When TaKO3 (Pm-3m) is measured, the Poisson's ratio is 0.27 and the Debye temperature is 311 K (single crystal). Calculations on cubic TaKO₃ with BLYP yield a polycrystalline Poisson's ratio ν (Hill average) of 0.224, a longitudinal acoustic velocity (polycrystalline average) of 7.103 km/s, a polycrystalline transverse sound velocity of 4.237 km/s and a θD from elastic constants of 588.5 K.

Calculations on GaTi₃C in Pm-3m with DFT-PBEsol yield a polycrystalline Poisson's ratio ν (Hill average) of 0.237, a longitudinal acoustic velocity (polycrystalline average) of 7.559 km/s, a polycrystalline transverse sound velocity of 4.437 km/s and a θD from elastic constants of 608.0 K.

Calculations on Zn₂CoMn in I4/mmm with DFT-PBEsol yield a polycrystalline Poisson's ratio ν (Hill average) of 0.332.

In experiments on unstrained BaTiO3 (P4mm), the Poisson's ratio is 0.3 (ceramic, approximate value), the longitudinal speed of sound is 5.65 km/s (density 5.5 g/cm3) and the transverse speed of sound is 3.16 km/s (ceramic, poled, 90° cut to poling axis). With WC, we obtain for BaTiO3 in Pm-3m (on the lattice of BaTaO3) a polycrystalline Poisson's ratio ν (Hill average) of 0.204, a longitudinal acoustic velocity (polycrystalline average) of 6.861 km/s, a polycrystalline transverse sound velocity of 4.183 km/s and a θD from elastic constants of 576.9 K.

Measurements on GaAs (F-43m) find a Poisson's ratio of 0.24. With DFT (r2SCAN), we obtain for SC16 GaAs (remark: doubtful: two programs disagree under PBEsol) a polycrystalline Poisson's ratio ν (Hill average) of 0.201.

With hybrid DFT (HSE06), we obtain for Al₂PtEu in R-3m a polycrystalline Poisson's ratio ν (Hill average) of 0.249, a longitudinal acoustic velocity (polycrystalline average) of 3.942 km/s, a polycrystalline transverse sound velocity of 2.280 km/s and a θD from elastic constants of 267.6 K.

Calculations on WSi in P2₁3 with DFT-PBEsol yield a polycrystalline Poisson's ratio ν (Hill average) of 0.271, a longitudinal acoustic velocity (polycrystalline average) of 5.915 km/s, a polycrystalline transverse sound velocity of 3.313 km/s and a θD from elastic constants of 452.8 K.

Calculations on Ta₂CaKO₆ in Fm-3m with DFT (r2SCAN) yield a polycrystalline Poisson's ratio ν (Hill average) of 0.279, a longitudinal acoustic velocity (polycrystalline average) of 7.111 km/s, a polycrystalline transverse sound velocity of 3.939 km/s and a θD from elastic constants of 559.1 K.

With DFT-PBEsol, we obtain for In₄CdLi₃La₄Mg₄ in P-43m a polycrystalline Poisson's ratio ν (Hill average) of 0.273, a longitudinal acoustic velocity (polycrystalline average) of 3.887 km/s, a polycrystalline transverse sound velocity of 2.171 km/s and a θD from elastic constants of 247.2 K.

Calculations on CuNb₄Te₈ in F-43m (same cell size and shape as V₄CuTe₈) with DFT (r2SCAN) yield a polycrystalline Poisson's ratio ν (Hill average) of 0.347, a longitudinal acoustic velocity (polycrystalline average) of 3.925 km/s, a polycrystalline transverse sound velocity of 1.902 km/s and a θD from elastic constants of 216.2 K.

With DFT-PBEsol, we obtain for Na₆PO₅Br in F-43m a polycrystalline Poisson's ratio ν (Hill average) of 0.337, a longitudinal acoustic velocity (polycrystalline average) of 4.918 km/s, a polycrystalline transverse sound velocity of 2.438 km/s and a θD from elastic constants of 323.1 K.

With r²SCAN+D3(BJ), we obtain for C₄H₆Se₄ in P2₁/c a polycrystalline Poisson's ratio ν (Hill average) of 0.273.

With DFT (r2SCAN), we obtain for SnW₃ in Pm-3n a polycrystalline Poisson's ratio ν (Hill average) of 0.301, a longitudinal acoustic velocity (polycrystalline average) of 5.035 km/s, a polycrystalline transverse sound velocity of 2.687 km/s and a θD from elastic constants of 349.2 K.

With DFT (LDA), we obtain for NiBr₂ in Pa-3 (remark: not the ground state; doubtful) a polycrystalline Poisson's ratio ν (Hill average) of 0.358, a longitudinal acoustic velocity (polycrystalline average) of 4.507 km/s, a polycrystalline transverse sound velocity of 2.117 km/s and a θD from elastic constants of 270.1 K.

In experiments on HfC (Fm-3m), the Poisson's ratio is 0.17 (298 K) and the Debye temperature is 549 K (NaCl type, calorimetric). With DFT (LDA), we obtain for NaCl-type HfC a polycrystalline Poisson's ratio ν (Hill average) of 0.200, a longitudinal acoustic velocity (polycrystalline average) of 6.374 km/s, a polycrystalline transverse sound velocity of 3.902 km/s and a θD from elastic constants of 560.3 K.

With DFT-PBEsol, we obtain for Ni₆BBi₂ in Fm-3m a polycrystalline Poisson's ratio ν (Hill average) of 0.419, a longitudinal acoustic velocity (polycrystalline average) of 4.142 km/s, a polycrystalline transverse sound velocity of 1.546 km/s and a θD from elastic constants of 223.4 K.

With DFT (r2SCAN), we obtain for AlRuNbMg in F-43m a polycrystalline Poisson's ratio ν (Hill average) of 0.303, a longitudinal acoustic velocity (polycrystalline average) of 6.358 km/s, a polycrystalline transverse sound velocity of 3.382 km/s and a θD from elastic constants of 451.7 K.

With DFT-PBEsol, we obtain for L12 PtFe₃ in Pm-3m a polycrystalline Poisson's ratio ν (Hill average) of 0.355, a longitudinal acoustic velocity (polycrystalline average) of 4.633 km/s, a polycrystalline transverse sound velocity of 2.198 km/s and a θD from elastic constants of 318.2 K.

Calculations on cubic perovskite HgCsCl₃ with DFT (r2SCAN) yield a polycrystalline Poisson's ratio ν (Hill average) of 0.332, a longitudinal acoustic velocity (polycrystalline average) of 3.279 km/s, a polycrystalline transverse sound velocity of 1.645 km/s and a θD from elastic constants of 176.2 K.

With DFT-PBEsol, we obtain for Ni₄TiMg in F-43m a polycrystalline Poisson's ratio ν (Hill average) of 0.292, a longitudinal acoustic velocity (polycrystalline average) of 6.419 km/s, a polycrystalline transverse sound velocity of 3.478 km/s and a θD from elastic constants of 501.0 K.

With DFT-PBEsol, we obtain for Nb₃Se in Pm-3n a polycrystalline Poisson's ratio ν (Hill average) of 0.300, a longitudinal acoustic velocity (polycrystalline average) of 5.681 km/s, a polycrystalline transverse sound velocity of 3.035 km/s and a θD from elastic constants of 396.3 K.

Calculations on YGaCl6 in Fm-3m with hybrid DFT (HSE06) yield a polycrystalline Poisson's ratio ν (Hill average) of 0.297, a longitudinal acoustic velocity (polycrystalline average) of 5.372 km/s, a polycrystalline transverse sound velocity of 2.888 km/s and a θD from elastic constants of 305.6 K.

Calculations on CaP2GeO6 in R-3 with DFT (r2SCAN) yield a polycrystalline Poisson's ratio ν (Hill average) of 0.354, a longitudinal acoustic velocity (polycrystalline average) of 5.437 km/s, a polycrystalline transverse sound velocity of 2.586 km/s and a θD from elastic constants of 362.0 K.

With DFT (r2SCAN), we obtain for rock-salt YAs in Fm-3m a polycrystalline Poisson's ratio ν (Hill average) of 0.215, a longitudinal acoustic velocity (polycrystalline average) of 5.369 km/s, a polycrystalline transverse sound velocity of 3.234 km/s and a θD from elastic constants of 365.5 K.

Calculations on Sn4GaS8 in F-43m with DFT-PBEsol yield a polycrystalline Poisson's ratio ν (Hill average) of 0.383, a longitudinal acoustic velocity (polycrystalline average) of 3.780 km/s, a polycrystalline transverse sound velocity of 1.648 km/s and a θD from elastic constants of 194.4 K.

Calculations on ScGaBr6 in Fm-3m with DFT-PBEsol yield a polycrystalline Poisson's ratio ν (Hill average) of 0.265, a longitudinal acoustic velocity (polycrystalline average) of 4.201 km/s, a polycrystalline transverse sound velocity of 2.375 km/s and a θD from elastic constants of 242.7 K.

Calculations on NbCoSr₂O₆ in Fm-3m with DFT-PBEsol yield a polycrystalline Poisson's ratio ν (Hill average) of 0.257, a longitudinal acoustic velocity (polycrystalline average) of 7.408 km/s, a polycrystalline transverse sound velocity of 4.236 km/s and a θD from elastic constants of 620.9 K.

With DFT (r2SCAN), we obtain for HgPtVLi in F-43m (same cell size and shape as LiVPtZn) a polycrystalline Poisson's ratio ν (Hill average) of 0.415.

With PBEsol+U, we obtain for MgSr₃O₄ in Pm-3m a polycrystalline Poisson's ratio ν (Hill average) of 0.236, a longitudinal acoustic velocity (polycrystalline average) of 6.312 km/s, a polycrystalline transverse sound velocity of 3.711 km/s and a θD from elastic constants of 492.1 K.

With DFT-PBEsol, we obtain for Hf₄BC₃ in Pm-3m a polycrystalline Poisson's ratio ν (Hill average) of 0.217, a longitudinal acoustic velocity (polycrystalline average) of 5.992 km/s, a polycrystalline transverse sound velocity of 3.601 km/s and a θD from elastic constants of 510.5 K.

Calculations on GaFeMnV in F-43m with DFT-PBEsol yield a polycrystalline Poisson's ratio ν (Hill average) of 0.286, a longitudinal acoustic velocity (polycrystalline average) of 6.841 km/s, a polycrystalline transverse sound velocity of 3.747 km/s and a θD from elastic constants of 551.2 K.

Calculations on Pd₆In₂B in Fm-3m with DFT (r2SCAN) yield a polycrystalline Poisson's ratio ν (Hill average) of 0.402, a longitudinal acoustic velocity (polycrystalline average) of 4.409 km/s, a polycrystalline transverse sound velocity of 1.789 km/s and a θD from elastic constants of 243.4 K.